Within HSE06, Zr$_2$Ni$_2$GaBi (112) in I$\bar{4}$2d (terminated by Zr over Zr and 2 Ni, from the bulk band edges) is found to have an E$_{vac}$ − E$_{VBM}$ of 3.63 eV.

Within r2SCAN, orthorhombic Ag$_3$Sn (010) (terminated by a half-occupied layer of Ag over AgSn) is found to have a work function φ of 4.26 eV.

Measurements on Ag2S (P21/c) find an electron affinity of 3.66 eV. Ag$_2$S (010) in Cmcm (terminated by S over Ag, from the bulk band edges) was studied in HSE06, where its EA equals 4.46 eV.

A Zr$_{\mathrm{Cu}}$ center in Na$_2$Cu$_2$ZrS$_4$ in C2/m was studied in r2SCAN with HSE06 band edges (remark: further charges may be stable), where its (+3/+2) charge transition level above the VBM equals 0.62 eV, its (+3/+2) charge transition level below the CBM equals 0.11 eV, its (+2/+1) charge transition level above the VBM equals 0.68 eV, its (+2/+1) charge transition level below the CBM equals 0.05 eV, its (+1/0) charge transition level above the VBM equals 0.72 eV and its (+1/0) charge transition level below the CBM equals 0.01 eV.

LaCo$_2$As$_2$ (001) in I4/mmm (terminated by a half-occupied layer of La over As) was studied in r2SCAN, where its tensile surface stress τ averaged over in-plane directions equals 0.6 N/m.

A Sr$_{\mathrm{i}}$ center in Sr$_3$WN$_4$ in Pmn2$_1$ (in the growth environment that most promotes this defect) was studied in r2SCAN with HSE06 band edges (remark: further charges may be stable), where its formation energy with the Fermi level at midgap equals 1.65 eV.

Within r2SCAN+U, schafarzikite-type MnSb$_2$O$_4$ (110) (terminated by O over Sb and O, from the bulk band edges) is found to have an E$_{vac}$ − E$_{VBM}$ of 5.67 eV.

The Va$_{\mathrm{Cd}}$-As$_{\mathrm{Te}}$ associate in zincblende CdTe in F$\bar{4}$3m was studied in HSE06 (remark: the host may rearrange around As_Te–v_Cd(-1); As_Te–v_Cd can rearrange into a lower defect), where its magnetic moment (q = -1) equals 0 Bohr magnetons.